{"formula": "LiLaSnP2", "sg": "Pmmm", "xc": "GGA-PBE", "atomic volume [A^3/atom]": 21.3}
{"formula": "Pb₅S₃Te₂", "sg": "R3̄m", "case": "+0.8% (0001) biaxial strain", "xc": "GGA-PBE", "energy relative to the unstrained structure [meV atom⁻¹]": 0.841, "average in-plane stress (tensile positive) [GPa]": 0.561}